Within HSE06, PtTa2Zr2 (I4/mmm, tetragonal) is found to have a DOS within ~0.2 eV of EF of 0.747 states/eV per atom.

Within r2SCAN+SOC, AuCu3Pd2 (P4/mmm, tetragonal) is found to have a DOS within ~0.2 eV of EF of 0.263 states/eV per atom.

Cd4S2SeTe (P4mm, tetragonal) was studied in LDA, where its DOS within ~0.2 eV of EF equals 0.168 states/eV per atom.

Within WC+SOC, La3Sb2Se (P-3m1, trigonal) is found to have a DOS within ~0.2 eV of EF of 0.388 states/eV per atom.

Ti2RuZn (P4/mmm) (-1% uniaxial strain along [001]) was studied in MS1, where its DOS within ~0.2 eV of EF equals 0.380 states/eV per atom, its average Fermi velocity equals 3.243 10⁵ m/s, its E_strain equals 0.695 meV atom⁻¹ and its σ_uniaxial (tensile > 0) equals -1.245 GPa.

distrontium copper trioxide (Immm, orthorhombic) (uniaxial [001] strain of +2%, laterally clamped) was studied in r2SCAN+rVV10, where its DOS within ~0.2 eV of EF equals 0.119 states/eV per atom, its E_strain equals 3.946 meV atom⁻¹ and its σ_uniaxial (tensile > 0) equals 4.227 GPa.

Within optB88-vdW, AgAuIn2Bi2 (F222) is found to have a DOS within ~0.2 eV of EF of 0.412 states/eV per atom.

Mo2RuNi (P4/mmm) was studied in r2SCAN, where its DOS within ~0.2 eV of EF equals 0.609 states/eV per atom, its average Fermi velocity equals 5.215 10⁵ m/s, its GH equals 124.8 GPa, its VRH Young's modulus equals 325.8 GPa, its elastic stiffness c11 equals 367.7 GPa and its elastic stiffness c12 equals 261.0 GPa.

BeHMgSb (P3m1, trigonal) was studied in r2SCAN, where its DOS within ~0.2 eV of EF equals 0.110 states/eV per atom.

AuPd2Sn (Fm-3m, cubic) was studied in AM05, where its DOS within ~0.2 eV of EF equals 0.404 states/eV per atom and its average Fermi velocity equals 9.082 10⁵ m/s.

MoSbBi (I4/mmm) was studied in r2SCAN+D3(BJ), where its DOS within ~0.2 eV of EF equals 0.501 states/eV per atom.

Within rVV10, IrMoSi (Imma, orthorhombic) is found to have a DOS within ~0.2 eV of EF of 0.550 states/eV per atom.

SrPtAl2Si (I4mm) was studied in HISS, where its DOS within ~0.2 eV of EF equals 0.271 states/eV per atom.

Within WC, Ir2Zn3 (R-3m, rhombohedral) is found to have a DOS within ~0.2 eV of EF of 0.892 states/eV per atom.

Within PBEsol+SOC, Co2FeNNi (P4/mmm, tetragonal) is found to have a DOS within ~0.2 eV of EF of 1.042 states/eV per atom, a max. atomic spin moment ms of 2.498 μ_B and a magnitude of the largest atomic orbital magnetic moment of 0.063 μ_B.

BaLaZn2Si2 (P-3m1) was studied in PBEsol, where its DOS within ~0.2 eV of EF equals 0.634 states/eV per atom, its GH equals 43.47 GPa, its VRH Young's modulus equals 106.2 GPa, its elastic stiffness c11 equals 138.6 GPa, its elastic stiffness c12 equals 31.98 GPa and its elastic stiffness c13 equals 35.56 GPa.

Within HSE06, MnAs2 (Pnnm) is found to have a DOS within ~0.2 eV of EF of 0.212 states/eV per atom, a spin polarization near EF of 34.87 % and a max. atomic spin moment ms of 4.434 μ_B.

TiTaMoRh (F-43m) was studied in r2SCAN (remark: doubtful), where its DOS within ~0.2 eV of EF equals 0.424 states/eV per atom.

As4Cd2PbSn (I-42m, tetragonal) was studied in HSE06, where its DOS within ~0.2 eV of EF equals 0.042 states/eV per atom.

Ta3Nb (Cmcm) was studied in WC, where its DOS within ~0.2 eV of EF equals 1.353 states/eV per atom.

BaO3Ta (Pm-3m, cubic) (with the lattice vectors of BaScO3) was studied in HSE03+SOC, where its DOS within ~0.2 eV of EF equals 0.223 states/eV per atom.

PtTa (P4/mmm, tetragonal) was studied in r2SCAN-L, where its DOS within ~0.2 eV of EF equals 0.580 states/eV per atom and its average Fermi velocity equals 6.108 10⁵ m/s.

BInSb2 (P-4m2, tetragonal) (+0.8% uniaxial strain parallel to [001]) was studied in HSE06, where its DOS within ~0.2 eV of EF equals 0.037 states/eV per atom.

Within HSE12, NaTl-type lithium aluminide (+0.75% (110) biaxial strain) (remark: doubtful: the k-mesh, or the interpolation on it, may be too coarse) is found to have a DOS within ~0.2 eV of EF of 0.103 states/eV per atom.